With r²SCAN, we obtain for HoFe3Cu2 [P6/mmm] a magnetic moment of 1.91 μB per atom.
With MACE-MPA-0 (machine-learned potential), we obtain for W2Pd2AgAu [#74] a formation energy of -0.01 eV per atom.
With optB88-vdW, we obtain for Sr2CuP2O8 [C2/m] (remark: doubtful) a formation energy of -2.61 eV per atom.
With r²SCAN, we obtain for Li2PbF6 [#162] (remark: doubtful) a hole mass (harmonic mean over directions) of 5.517 m_e.
Experimentally, unstrained Ar (fcc, Fm-3m) has a band gap of 14.15 eV. With LDA, we obtain for fcc Ar (biaxial ε_∥ = -0.8%, (111) plane) a calculated band gap of 8.40 eV.
With PET-OMat-S (machine-learned potential), we obtain for Ti3NbNi2 [P4/mmm] an elastic constant C44 of 49.52 GPa and a Poisson's ratio (Hill average) of 0.416.
Calculations on Hf2O [#164] with r²SCAN yield a density of states within about 0.2 eV of the Fermi level of 0.213 states/eV per atom and a mean Fermi velocity of 7.140 10⁵ m/s.
With HSE06, we obtain for NbRuFeIn [#216] (biaxial ε_∥ = +3%, (001) plane) (remark: doubtful) a calculated smallest direct gap of 1.187 eV.
Calculations on LaCo12 [#139] with r²SCAN yield a magnetic moment of 1.59 μB per atom.
With r²SCAN, we obtain for Ta3Cr2Mo4 [#164] a calculated band gap of 0.00 eV.
With MS2, we obtain for Al5N4P [#119] a density of states within about 0.2 eV of the Fermi level of 0.051 states/eV per atom.
In experiments on SiO2 (amorphous), the electronic permittivity is 2.25. In experiments on SiO2 (amorphous, fused silica), the refractive index is 1.459 (fiber). In experiments on SiO2 (quartz, P3121), the size of the birefringence is 0.009 (approximate value). Calculations on SiO2 [I41/amd] (started as I41/amd) with PBEsol yield a lowest optical phonon at the zone centre (negative if imaginary) of -29.05 cm⁻¹, a mean electronic relative permittivity of 1.890, a long-wavelength refractive index (mean over directions) of 1.375 and a birefringence (extraordinary less ordinary index) of -0.003.